When Na2SrLa2CdTe2O12 (P1) is calculated with r²SCAN, the atomic volume is 13.5 A^3/atom. We ran r²SCAN on cubic Fe2Al3Si (Fd-3m) and found that its atomic volume is 12.9 A^3/atom. We ran r²SCAN on hexagonal Tm8Te (P-62m) (face: (0 0 1)) and found that its weighted surface energy γ̄ (Wulff shape) is 1.12 J/m2, its area fraction of the dominant facet family in the Wulff shape is 29 %, its Wulff shape flatness is 1, its equilibrium crystal shape (ECS) elongation is 1.1, its sphericity Ψ of the equilibrium particle shape is 0.97 and its A({0001})/A_total from the Wulff construction is 3 %. When rhombohedral Zr5CN4 (R-3m) is calculated with LDA, the shear modulus is 182 GPa and the Young's modulus of elasticity is 447 GPa. We ran r²SCAN on monoclinic CsSc6Te8 (P2/m) and found that its atomic volume is 32.8 A^3/atom. We ran HSE on GaSnTaO6 (Pbcn) and found that its calculated electronic band gap is 5.07 eV. When orthorhombic Zr2Co2Ga3Al7 (Cmm2) is calculated with r²SCAN, the formation energy per atom is -0.49 eV atom⁻¹. When the monoclinic Ti2TaO2N (001) surface (Pm) is calculated with r²SCAN, the specific surface energy is 1.76 J/m2. When M'-lutetium tantalate is calculated with GW (G0W0@r2SCAN), the calculated electronic band gap is 6.36 eV. When orthorhombic BiSbS4 (Cmc2_1) is calculated with vdW-DF-cx, the energy of exfoliation is 28.7 meV/Å². We ran r2SCAN+U on orthorhombic CrVO4 (Cmcm) and found that its maximum local magnetic moment is 2.38 μB, its magnetisation μ0M is 0.00 T and its E(lowest non-FM order) − E(FM) is -8 meV per magnetic atom. When CrVO4 (Cmcm) is measured, the ordered moment is 2.1 μB (for Cr, 4.2 K). We ran r²SCAN on monoclinic La4Mn3O12 (C2/m) and found that its maximum local magnetic moment is 2.43 μB, its magnetisation μ0M is 0.00 T and its E(lowest non-FM order) − E(FM) is -19 meV per magnetic atom. We ran r²SCAN on orthorhombic CoNi2B3 (Cmcm) and found that its formation energy per atom is -0.26 eV atom⁻¹. We ran r²SCAN on the orthorhombic NbW2B (107) surface (Pmmn) and found that its specific surface energy is 3.46 J/m2. When orthorhombic Sr3AlSb2P (Cmce) is calculated with r2SCAN+rVV10, the net magnetic moment μ is 0.00 μ_B/atom. We ran r²SCAN on the hexagonal Hf5NiSb3 (21-30) surface (P6_3/mcm) (spin polarisation off) and found that its specific surface energy is 1.31 J/m2.